Calculated properties

Crystal, Space group, Method, Result
WZnCa2O6, C2/m, r2SCAN meta-GGA, 3d-projected electron count per Zn site in the occupied bands 9.9; occupied Zn 3d band center relative to the valence band maximum -4.12 eV; 5d-projected electron count per W site in the occupied bands 3.1; occupied W 5d band center relative to the valence band maximum -4.54 eV; 2p-projected electron count per O site in the occupied bands 5.1; occupied O 2p band center relative to the valence band maximum -2.47 eV
Ti4Ir5Al, P4/mmm, r2SCAN meta-GGA, DOS at the Fermi level 1.05 per eV per atom
NiSrK2F6, Pmmn, r2SCAN+U, average net Bader charge per K atom 0.90 e; average net Bader charge per Sr atom 1.69 e; average net Bader charge per Ni atom 1.49 e; average net Bader charge per F atom -0.83 e
CoZrSc4, P4/mmm, r2SCAN meta-GGA, size of the Co NMR quadrupolar coupling CQ 9.73 MHz; highest Co NQR frequency 2.08 MHz
CrMnCo2, P4/mmm, r2SCAN meta-GGA, spectral reflectance R(λ) at 450 nm 63 %; spectral reflectance R(λ) at 550 nm 63 %; spectral reflectance R(λ) at 633 nm 60 %; spectral reflectance R(λ) at 650 nm 60 %
C34H26O4, P-1, r2SCAN+rVV10, formation energy -0.1 eV/atom
K2GeSi6O15, Cc, HSE06 hybrid DFT, computed Eg 6.5 eV
C28H20CuN6O8S2, P-1, r2SCAN+rVV10, mh at 8° to [100] 15 m₀; hole effective mass mh* at 8° from the b* axis 16 m₀
RbTlGeOS2, C2/m, HSE06 hybrid DFT, computed lowest direct bandgap 3.41 eV; computed fundamental gap including spin–orbit effects 3.13 eV; computed smallest direct gap including spin–orbit coupling (SOC) 3.24 eV
Ag5SbS6, C2/m, r2SCAN meta-GGA, volume 19 Å³ per atom
Zn3PrP3, P63/mmc, r2SCAN meta-GGA, 5d-projected electron count per Pr site in the occupied bands 2.1; 3d-projected electron count per Zn site in the occupied bands 10; occupied Zn 3d band center relative to the valence band maximum -7.42 eV; 3p-projected electron count per P site in the occupied bands 4.5; occupied P 3p band center relative to the valence band maximum -3.01 eV
Zr4N5, C2/m, r2SCAN meta-GGA, spectral reflectance R(λ) at 450 nm 29 %; spectral reflectance R(λ) at 550 nm 18 %; spectral reflectance R(λ) at 633 nm 26 %; spectral reflectance R(λ) at 650 nm 31 %